| compound | symmetry | system | method | result |
|---|---|---|---|---|
| Pd3Au2Cu3 | Pmmm, orthorhombic | Ni atom occupying a Pd lattice site (site 2 of 3), 1 in 12 | MACE-MPA-0 (machine-learned potential) | energy of substitution 0.6 eV |
| RhAu4 | - | (101) thin film, about 10 Å thick ({531} on the underlying cubic axes), with Cu for the outermost Au | HSE06 hybrid DFT | work function Φ 5.0 eV |
| Cu2HgGeS3Se | Cm | Ga substituting for Hg, 1 in 4 | HSE06 hybrid DFT | computed largest energy gap near the Fermi level 0.690 eV; computed gap between the highest occupied and lowest unoccupied levels 0.000 eV |
| MnFe2Ni(11-20) surface | P3m1, trigonal | 3.7 Å film | r2SCAN+rVV10 | net magnetic moment μ 2.7 μ_B/atom |